DFT results

a-SiN:H (40 at.% Si, 11 at.% N and 49 at.% H, mass density 1.801 g cm⁻³) / DFT (r2SCAN) (remark: a learned potential made the glass) / ε_s: 7.09
a-Hf₁₅.₇Ti₉.₈La₉.₄O₆₅.₁ / DFT (r2SCAN) (remark: a learned potential made the glass) / ε_s: 23.2